## (110)-oriented CuNi2Co surface (space group P4/mmm), 7.0 Å slab
PBEsol+DMFT results
long-time d-shell moment in the paramagnet (maximum over sites): 1.596 Bohr magnetons
maximum instantaneous local moment of a d shell: 1.851 Bohr magnetons

## Sr3Sn2O7 (space group Cmcm), Ca substituting for Sr (8-fold site), 1 in 6
r2SCAN meta-GGA results
substitutional energy: 0.08 eV

## SrGeN2 (space group P21/c), (001) surface, 5.2 Å film
HSE12s+SOC results
calculated lowest direct band-gap energy E_dir: 2.389 eV

## Sn4AuPt2, (0001)-oriented film, ~9 Å thick, indexed on the ordered crystal's axes, outermost Sn replaced by Al
WC results
remark: doubtful
average DOS within approximately ±0.2 eV of the Fermi level: 0.546 states/eV per atom

## ordered In0.5Ga0.5As0.5Sb0.5 (space group P2221), neutral O in an interstitial position (O_{i}), 32-atom cell, μ_i = μ_i(pure element)
HSE06 hybrid DFT results
remark: doubtful: it includes the strain energy of another functional's geometry
defect formation enthalpy ΔH_f: -1.28 eV

## FeCuSb (space group R-3m), Mo incorporated on the Fe sublattice (Mo_{Fe}), 1 out of 8
DFT (PBEsol) results
unit cell dimension a: 4.072 Å
c: 19.92 Å
mean dopant–neighbour distance over the 11 closest atoms: 2.650 Å
volume change per atom: 2.158 %

## Ga4Te2SeS, neutral Ga vacancy (site 7 of 8) in a sheet, 32-atom cell
PBEsol+D3(BJ) results
remark: doubtful
net spin magnetization integrated over the cell: 0.327 Bohr magnetons
maximum spin magnetic moment on a single atom: 0.055 Bohr magnetons

## (010)-oriented beta-silver gallium oxide surface, 10.6 Å slab
DFT (PBEsol) results
γ_surf: 1.05 J/m2

## Al9Ru2Y3 (space group Immm)
optB86b-vdW results
average DOS within approximately ±0.4 eV of the Fermi level: 0.414 states/eV per atom

## ordered Cd4.5Zn6.5AlO12 (space group P31m), middle one of the dopant pairs
r2SCAN meta-GGA results
remark: doubtful: the reference from which the result counts may be unsound
pair interaction energy (negative = attractive): 1.100 eV

## MoW2Se2Te4 (space group P3m1), neutral Mo monovacancy (V_{Mo}), periodic cell with 36 atoms
MVS results
calculated HOMO-LUMO energy gap ΔE_HL: 0.000 eV

## ramsdellite titanium dioxide (space group Pnma), Cr incorporated on the Ti sublattice (Cr_{Ti}), 1 out of 8
DFT (PBEsol) results
net spin magnetization integrated over the cell: 2 Bohr magnetons
maximum spin magnetic moment on a single atom: 1.636 Bohr magnetons